{"formula": "In-Ga-Zn oxide (amorphous, 5:1:3 metal atomic ratio)", "case": "O atom (bonded to 1 In and 2 Zn; 3.85 Å from the defect) at an O vacancy holding two H (charge +2; as one H on metal and a hydroxyl; the missing O was bonded to 2 In, 1 Ga and 1 Zn; nearest metals In at 2.2 Å, Zn at 2.2 Å, In at 2.3 Å, Ga at 2.3 Å and In at 3.4 Å)", "xc": "DFT-r2SCAN", "remark": "such values missed their lab check; a learned potential made the glass; the sign means little, as η is near 1", "¹⁷O quadrupolar coupling constant C_Q [MHz]": -2.90, "quadrupolar asymmetry": 0.90}